DFT results

crystal & space group & case & method & K$_0$ [GPa] & experiment \\
\hline
GdRu$_3$C & Pm-3m & - & r2SCAN meta-GGA & 228 & - \\
HeNiO$_2$ & R-3m & - & r²SCAN+rVV10 & 41 & - \\
OsIrB$_2$ & P-6m2 & - & r2SCAN meta-GGA & 350 & - \\
TlF & Fm-3m & - & r2SCAN meta-GGA & 39 & TlF (Pbcm): bulk modulus = 19.1 GPa \\
TbPdZn & P-62m & - & DFT (PBE) & 88 & - \\
Mg$_3$TeO$_6$ (magnesium orthotellurate) & R-3 & - & r²SCAN+rVV10 & 141 & - \\
GdTh$_2$Sb$_3$ & P6$_3$/mmc & - & r²SCAN+rVV10 & 76 & - \\
TiVB4 & P6/mmm & - & r2SCAN meta-GGA & 278 & - \\
Heusler Ru2NbGa & Fm-3m & - & r2SCAN meta-GGA & 252 & - \\
Sc$_3$Ta$_5$V$_{16}$ & P-43m & - & r2SCAN meta-GGA & 147 & - \\
CaGa$_2$O$_4$ (calcium gallate) & Fd-3m & - & r²SCAN+rVV10 & 169 & - \\
MgGa & P4/mmm & - & DFT (PBE) & 46 & - \\
URe3B2 & P6/mmm & - & r2SCAN meta-GGA & 272 & - \\
CeCo2Be2 & I4/mmm & - & DFT (PBE) & 117 & - \\
rock-salt silicon carbide & Fm-3m & spin polarization neglected & r2SCAN meta-GGA & 270 & SiC (phase not stated): bulk modulus = 220 GPa (approximate) \\
YZnPO & R-3m & - & r2SCAN meta-GGA & 108 & - \\
Ta4MoOs3 & Im-3m & - & DFT (PBE) & 275 & - \\
LiLuSn & F-43m & - & r2SCAN meta-GGA & 43 & - \\
RbB$_3$O$_5$ (rubidium triborate) & P2$_1$2$_1$2$_1$ & spin polarization neglected & r²SCAN+rVV10 & 29 & - \\
YRuSi & Pnma & - & r2SCAN meta-GGA & 138 & - \\
elpasolite Rb$_2$NaAlF$_6$ & Fm-3m & - & r2SCAN meta-GGA & 50 & - \\
KCmPd$_6$ & Fm-3m & - & r2SCAN meta-GGA & 108 & - \\
RbC$_6$F & P3m1 & - & r²SCAN+rVV10 & 90 & - \\
TiAu & P4/nmm & spin polarization neglected & r2SCAN meta-GGA & 154 & - \\
NaH2IO5 & P-1 & - & r²SCAN+rVV10 & 37 & - \\
La$_3$Ti$_2$N$_6$ & I4/mmm & - & DFT (PBE) & 153 & - \\
Co3Os2Si & P63/mmc & - & r2SCAN meta-GGA & 290 & - \\
MgZrS$_2$ & P6$_3$/mmc & spin polarization neglected & r2SCAN meta-GGA & 108 & - \\
TaV$_4$Mn$_5$ & I4/mmm & - & r2SCAN meta-GGA & 91 & - \\
SrBeGe & P6$_3$/mmc & - & r2SCAN meta-GGA & 57 & - \\
Co2Be2Si & I4/mmm & - & r2SCAN meta-GGA & 208 & - \\
HoAu3 & Pmmn & - & r2SCAN meta-GGA & 119 & - \\